Q: What does r2SCAN+U give for MnBaTeO6 (space group Imma, #74)?
A: The volume is 13.4 Å³ per atom.

Task: estimate the r2SCAN result for AuCoTe4 (space group P2/m, #10).
Answer: volume 26.3 Å³ per atom

Q: What does r2SCAN+rVV10 give for Ca2CN2I2 (space group C2/m, #12)?
A: The volume is 25.4 Å³ per atom.

Task: estimate the PBE result for Mn2Ge (space group P-3m1, #164).
Answer: volume 12.3 Å³ per atom

Q: What does r2SCAN give for Ga6Au2Pd (space group P-3m1, #164)?
A: The volume is 18.4 Å³ per atom.

Task: estimate the r2SCAN result for Al2NiY4La2 (space group Immm, #71).
Answer: volume 28.2 Å³ per atom

Task: estimate the r2SCAN result for CrFeS3 (space group C2/m, #12).
Answer: volume 18.5 Å³ per atom

Task: estimate the r2SCAN result for EuNi5H3 (space group P6mm).
Answer: volume 10.4 Å³ per atom

Task: estimate the r2SCAN result for Fe2CdSrO6 (space group P21, #4).
Answer: volume 10.9 Å³ per atom

Task: estimate the r2SCAN+rVV10 result for KScGeS4 (space group P21).
Answer: volume 23.4 Å³ per atom

Task: estimate the r2SCAN result for BeNi4Sc (space group Cmmm, #65).
Answer: volume 11.9 Å³ per atom

Q: What does r2SCAN+rVV10 give for Pb3IrRb (space group P63/mmc, #194)?
A: The volume is 29.6 Å³ per atom.